barium iridium platinum oxide BaIrPtO6 in P312, #149 by LDA (remark: doubtful: it includes the strain energy of another functional's geometry) => energy of formation -1.4 eV per atom
strontium zirconium lead oxide Sr2ZrPbO6 in Pmma, #51 by MACE-MPA-0+D3(BJ) (machine-learned potential) => energy of formation -2.7 eV per atom
titanium platinum sulfide TiPtS4 in P-3m1, #164 by BEEF-vdW (remark: doubtful: it includes the strain energy of another functional's geometry) => energy of formation -0.8 eV per atom
Ca2PtCuAl4 intermetallic in Amm2, #38 by SevenNet-l3i5 (machine-learned potential) => energy of formation -0.6 eV per atom